Calculated properties

r²SCAN+rVV10 predicts that K₂P₃ in Fmmm, No. 69 has a net magnetization of 0.00 Bohr magnetons per atom.